tetragonal Rh2HfMg in P4/mmm was studied in DFT (r2SCAN), where its N(E_F) including spin-orbit coupling equals 0.12 per eV per atom and its cohesive energy with SOC equals 5.45 eV per atom.
rhombohedral ScYSb2 in R-3m was studied in r2SCAN+rVV10, where its N(E_F) including spin-orbit coupling equals 0.13 per eV per atom.
Within DFT (r2SCAN), tetragonal Au11Ba in I41/amd is found to have a N(E_F) including spin-orbit coupling of 0.31 per eV per atom.
Within DFT (r2SCAN), TiVWMo3 in P21/m is found to have a N(E_F) including spin-orbit coupling of 0.67 per eV per atom.
monoclinic Ga2Au5Ge2 in C2/m was studied in DFT (r2SCAN), where its N(E_F) including spin-orbit coupling equals 0.37 per eV per atom.
orthorhombic AlAu2Ba in Pnma was studied in DFT (r2SCAN), where its N(E_F) including spin-orbit coupling equals 0.43 per eV per atom.
Within DFT (r2SCAN), ZrWB2 in Amm2 is found to have a N(E_F) including spin-orbit coupling of 0.17 per eV per atom and a cohesive energy with SOC of 7.03 eV per atom.
monoclinic Pt8FeV2 in C2/m was studied in DFT (r2SCAN), where its N(E_F) including spin-orbit coupling equals 0.79 per eV per atom and its cohesive energy with SOC equals 5.41 eV per atom.
Within DFT (r2SCAN), trigonal Al3Ir2 in P-3m1 is found to have a N(E_F) including spin-orbit coupling of 0.54 per eV per atom and a cohesive energy with SOC of 5.54 eV per atom.
Within DFT (r2SCAN), triclinic Ag5TeSe4 in P-1 is found to have a N(E_F) including spin-orbit coupling of 0.13 per eV per atom.
Within DFT (r2SCAN), tetragonal Ir5NbMg2B2 in P4/mbm is found to have a N(E_F) including spin-orbit coupling of 0.29 per eV per atom and a cohesive energy with SOC of 5.94 eV per atom.
tetragonal GaPt2Sc in I4/mmm was studied in DFT (r2SCAN), where its N(E_F) including spin-orbit coupling equals 0.13 per eV per atom.